First-principles data

CrIrCo<sub>2</sub> (Cmcm) by PBEsol => longitudinal wave velocity of the polycrystalline aggregate 6.143 km/s, S-wave velocity of the polycrystalline material 3.429 km/s, Debye temperature from elastic constants 507.5 K
Zr<sub>2</sub>MoRh (Fm-3m) by PET-MAD-S 1.6 (machine-learned potential) => longitudinal wave velocity of the polycrystalline aggregate 5.037 km/s, S-wave velocity of the polycrystalline material 2.579 km/s, Debye temperature from elastic constants 327.7 K
zinc-blende ScN (F-43m) by r²SCAN => longitudinal wave velocity of the polycrystalline aggregate 7.946 km/s, S-wave velocity of the polycrystalline material 3.769 km/s, Debye temperature from elastic constants 518.2 K [experiment: ScN (Fm-3m): Debye temperature 721 K]
Sr<sub>2</sub>CaCu<sub>3</sub>O<sub>6</sub> (C2/m) by PBEsol => longitudinal wave velocity of the polycrystalline aggregate 6.284 km/s, S-wave velocity of the polycrystalline material 3.567 km/s, Debye temperature from elastic constants 509.3 K
Zn<sub>2</sub>Si<sub>2</sub>PSb<sub>2</sub>As (C2) by PBEsol => longitudinal wave velocity of the polycrystalline aggregate 4.985 km/s, S-wave velocity of the polycrystalline material 2.830 km/s, Debye temperature from elastic constants 327.4 K
Ca3ZnCd3 (Imm2) by PBEsol => longitudinal wave velocity of the polycrystalline aggregate 3.490 km/s, S-wave velocity of the polycrystalline material 1.887 km/s, Debye temperature from elastic constants 211.7 K
Ru<sub>3</sub>Pt<sub>3</sub>Ag<sub>4</sub>Cu<sub>4</sub> (P-1) by r²SCAN => longitudinal wave velocity of the polycrystalline aggregate 4.484 km/s, S-wave velocity of the polycrystalline material 2.242 km/s, Debye temperature from elastic constants 307.1 K
ScCoPdAl (F-43m) by SevenNet-l3i5 (machine-learned potential) => longitudinal wave velocity of the polycrystalline aggregate 5.212 km/s, S-wave velocity of the polycrystalline material 1.933 km/s, Debye temperature from elastic constants 265.0 K
V<sub>6</sub>BC<sub>3</sub> (C2/m) by PBEsol => longitudinal wave velocity of the polycrystalline aggregate 8.917 km/s, S-wave velocity of the polycrystalline material 5.044 km/s, Debye temperature from elastic constants 782.7 K
Ti<sub>8</sub>AlGa<sub>5</sub> (C2/m) by PBEsol => longitudinal wave velocity of the polycrystalline aggregate 6.733 km/s, S-wave velocity of the polycrystalline material 4.173 km/s, Debye temperature from elastic constants 551.4 K
rock-salt titanium nitride (Fm-3m) by SevenNet-l3i5 (machine-learned potential) => longitudinal wave velocity of the polycrystalline aggregate 9.444 km/s, S-wave velocity of the polycrystalline material 5.119 km/s, Debye temperature from elastic constants 800.1 K [experiment: longitudinal speed of sound 9.4 km/s (Brillouin scattering), transverse speed of sound 5.72 km/s (Brillouin scattering), Debye temperature 636 K (B1, calorimetric, computed per mole of metal atoms, not per mole of all atoms, low-temperature specific heat)]
In<sub>3</sub>Ga<sub>2</sub>AlP<sub>4</sub>Sb<sub>2</sub> (Cm) by PET-MAD-S 1.6 (machine-learned potential) => longitudinal wave velocity of the polycrystalline aggregate 4.631 km/s, S-wave velocity of the polycrystalline material 2.578 km/s, Debye temperature from elastic constants 289.2 K
Fe<sub>5</sub>PtPdNi<sub>3</sub> (Amm2) by PBEsol => longitudinal wave velocity of the polycrystalline aggregate 5.714 km/s, S-wave velocity of the polycrystalline material 3.085 km/s, Debye temperature from elastic constants 449.8 K
LaFe<sub>2</sub>Si (R-3m) by PBEsol => longitudinal wave velocity of the polycrystalline aggregate 5.174 km/s, S-wave velocity of the polycrystalline material 2.677 km/s, Debye temperature from elastic constants 342.0 K
Ir<sub>4</sub>MgZnAl<sub>2</sub> (I4/mmm) by PBEsol => longitudinal wave velocity of the polycrystalline aggregate 5.264 km/s, S-wave velocity of the polycrystalline material 2.941 km/s, Debye temperature from elastic constants 408.4 K
Ba6Zn2HgIn3 (Immm) by r²SCAN => longitudinal wave velocity of the polycrystalline aggregate 2.798 km/s, S-wave velocity of the polycrystalline material 1.621 km/s, Debye temperature from elastic constants 160.8 K